Compound; Symmetry; Case; Method; Remark; Surface energy [J/m2]
ZrTa2Ir2Ga2 intermetallic; R-3m; (10-11)-oriented surface, 11.1 Å film; r2SCAN; -; 2.34
Ni2AuCu; P4mm; (110) surface, 5.7 Å film; EAM (force field); -; 1.43
lanthanum iron silicide (LaFeSi2); Cmcm; (001)-oriented surface, 4.0 Å film; PBEsol+SOC; -; 1.63
BaSrO2; P-6m2; (11-20) surface, 5.5 Å film; r2SCAN; -; 0.95
SeTe2Zn3; Cc; (010)-oriented surface, 18.8 Å film; HSE06; -; 0.31
ytterbium dibromide; Pbcn; (010)-oriented surface, 8.1 Å film; HSE06; -; 0.26
ThCr2Si2-type Fe2Ge2Tb; -; (100)-oriented surface, 7.9 Å film; PBEsol; -; 1.88
PdNi; P3m1; (11-20) surface, 7.9 Å film; r2SCAN; -; 1.83
indium gallium aluminum antimonide (InGa3AlSb5); Cm; (010)-oriented surface, 8.8 Å film; BLYP; doubtful: it includes the strain energy of another functional's geometry; 0.32
CoCu5Sn6 intermetallic; R-3; (11-20)-oriented surface, 3.5 Å film; HSE03; doubtful: it includes the strain energy of another functional's geometry; 0.76
calcium silver sulfide (CaAg2S2); P-3m1; (11-20)-oriented surface, 6.2 Å film; r2SCAN; -; 0.71
cobalt nickel tungsten phosphide (CoNiW2P4); P-3m1; (10-10)-oriented surface, 8.6 Å film; r2SCAN; -; 2.04
hafnium molybdenum oxide (HfMoO4); I41/amd; (110)-oriented surface, 3.5 Å film; PET-OMat-S (machine-learned potential); -; 1.03
Pd2Au3In8 intermetallic; Cmmm; (100)-oriented surface, 9.2 Å film; WC; doubtful: it includes the strain energy of another functional's geometry; 0.66
Mg3La3Pt2Pd intermetallic; P-62m; (10-10)-oriented surface, 13.2 Å film; HSE06; doubtful: it includes the strain energy of another functional's geometry; 1.03
Bi2Sb2Te3; R-3m; (11-20) surface, 10.9 Å film; LDA; doubtful: it includes the strain energy of another functional's geometry; 0.53
barium strontium telluride (BaSrTe2); R3m; (11-20)-oriented surface, 11.7 Å film; LDA; doubtful: it includes the strain energy of another functional's geometry; 0.58
Fe3Sn intermetallic; P63/mmc; (10-10)-oriented surface, 4.6 Å film; PBEsol+SOC; -; 1.37
RuCuAl3; I4mm; (110) surface, 4.4 Å film; r2SCAN; -; 1.46
MoPt2 intermetallic; Immm; (110)-oriented surface, 9.0 Å film; r2SCAN; -; 2.08
thallium manganese trichloride; Pnma; (010)-oriented surface, 7.5 Å film; PBEsol; -; 0.18
cesium thallium chloride (Cs2Tl3Cl5); C2/m; (100)-oriented surface, 6.7 Å film; LDA; doubtful: it includes the strain energy of another functional's geometry; 0.23
Al2GaPSb2; Cm; (010)-oriented surface, 10.5 Å film; PBEsol; -; 0.65
barium bismuth sulfide (Ba2Bi2S5); C2/m; (110)-oriented surface, 9.7 Å film; LDA; doubtful: it includes the strain energy of another functional's geometry; 0.53
FeSbSe; P21/c; (010)-oriented surface, 6.0 Å film; PBEsol; -; 1.13
strontium tungsten gallium oxide (SrWGaO5); C2/c; (110)-oriented surface, 10.3 Å film; HSE06; doubtful: it includes the strain energy of another functional's geometry; 0.75
HgTl intermetallic; Pm-3m; (110)-oriented surface, 10.6 Å film; HSE06; doubtful: it includes the strain energy of another functional's geometry; 0.22
SrFeCoSi2; I-4m2; (100) surface, 9.9 Å film; PET-OMat-S (machine-learned potential); -; 1.55
Pt2SnBi intermetallic; P-6m2; (11-20)-oriented surface, 10.6 Å film; HSE06; doubtful: it includes the strain energy of another functional's geometry; 0.84
BaRhIrSn2 intermetallic; P4/nmm; (100)-oriented surface, 9.2 Å film; HSE06; doubtful: it includes the strain energy of another functional's geometry; 0.90
rh-indium sesquioxide; -; (11-20)-oriented surface, 5.5 Å film; MACE-MPA-0 (machine-learned potential); -; 1.16
magnesium beryllium zinc oxide (MgBeZn2O4); I-42m; (100)-oriented surface, 6.6 Å film; r2SCAN; -; 2.98